With a dielectric-dependent hybrid + spin-orbit coupling, we obtain for SrZrO₃/KNbO₃ on SrSn₀.₇₅Ti₀.₂₅O₃(001) (remark: this method failed a lab check: barrier for electrons) a conduction-band edge of KNbO₃ above that of SrZrO₃ of -2.472 eV.
Calculations on the Cr₂AlC (0001)/cubic CdSe (110) interface with r2SCAN+rVV10 (remark: this method failed a lab check: work of separation) yield a work of separation of 2.44 J/m².
With DFT-r2SCAN, we obtain for a La₃Sn₇ contact on 3C-SiC (100) an interface energy E_int of 1.75 J/m².
With r2SCAN+rVV10, we obtain for P63/mmc Lu(10-11) on P42/mnm SnO2(110) (remark: this method failed a lab check: work of separation) a work of separation of 5.01 J/m².